First-principles data

[SevenNet-l3i5+D3(BJ) (machine-learned potential)] La2PbI2 in P-3m1: enthalpy of formation = -1.31 eV per atom
[PBEsol] (11-20)-oriented Ti3Pt2NiGe3 surface in P3m1, 6.2 Å slab: surface energy per unit area = 2.20 J/m2
[AM05] Mo4AlS8 in F-43m: density of states within about 0.4 eV of the Fermi energy = 0.524 states/eV per atom, largest local spin magnetic moment μ_spin = 0.001 Bohr magnetons
[PBEsol] CdZn3Se2Te2 in Cm: compression modulus = 53 GPa
[r2SCAN] Mg4La2PtCu in Amm2: density of states within about 0.4 eV of the Fermi energy = 0.547 states/eV per atom
[r2SCAN] (11-20)-oriented InAl2B2As5 surface in R3m, 7.6 Å slab: average distance from each atom to its closest neighbor = 2.230 angstrom, film thickness measured between the outermost atomic centers = 7.201 angstrom, minimum nearest-neighbour distance = 2.034 angstrom
[HSE06+D3] 3R-Lu2CCl2: calculated band gap = 1.76 eV
[SevenNet-l3i5 (machine-learned potential)] HfTi3Pd2 in P4mm, (110) surface, 6.6 Å film: surface energy per unit area = 1.33 J/m2
[r2SCAN] Ag2MnGeTe4 in I-42m: density of states within about 0.4 eV of the Fermi energy = 0.136 states/eV per atom, spin polarisation of the electronic states near the Fermi level = 4.02 %, largest local spin magnetic moment μ_spin = 4.510 Bohr magnetons
[optPBE-vdW] LiNbO3-type MgTiO3, titanium-site tungsten, site fraction 1/8: net μ_spin per cell = 1.999 Bohr magnetons, largest local spin magnetic moment μ_spin = 0.955 Bohr magnetons
[PBEsol] (001)-oriented WRu12 surface in Im-3, 10.7 Å slab: electron work function = 4.92 eV
[r2SCAN] BaYAgTe3 in Cmcm, tellurium-site bismuth (3-fold site), site fraction 1/18 (remark: doubtful): substitution energy = 2.35 eV
[BEEF-vdW] LaPd6Si4 in P-6m2, silicon-site germanium (9-fold site), site fraction 1/12: density of states within about 0.4 eV of the Fermi energy = 0.458 states/eV per atom
[r2SCAN+SOC] V2WRh in P4/mmm (remark: doubtful): mean carrier speed at the Fermi energy = 2.415 10⁵ m/s
[r2SCAN] L12 Pd3Sn, tin-site rhodium, site fraction 1/8: substitution energy = 2.83 eV
[MACE-MPA-0 (machine-learned potential)] Cd2HgZn3Te6 in P31m: compression modulus = 39 GPa